DFT results

Q: What does DFT-PBE give for the neutral Hf vacancy in ordered Hf0.25Ti0.75N (space group R-3m, No. 166) (32-site supercell)?
A: The average outward movement of the atoms coordinating the defect site is 0.059 Å and the displacement d_max of the most displaced host atom is 0.085 Å.

Q: What does DFT-PBEsol give for the neutral S vacancy in Ge3SSeTe (space group P3m1, No. 156) (24-site supercell)?
A: The average outward movement of the atoms coordinating the defect site is -0.111 Å and the displacement d_max of the most displaced host atom is 0.165 Å.

Q: What does DFT (r2SCAN) give for a neutral H vacancy in V2H (space group I41/amd) (24-atom cell)?
A: The average outward movement of the atoms coordinating the defect site is -0.092 Å and the displacement d_max of the most displaced host atom is 0.092 Å.

Task: estimate the DFT-PBEsol result for the neutral Zr vacancy in Sr2HfZrO6 (space group Pmna, No. 53) (40-site supercell).
Answer: average outward movement of the atoms coordinating the defect site 0.064 Å and displacement d_max of the most displaced host atom 0.296 Å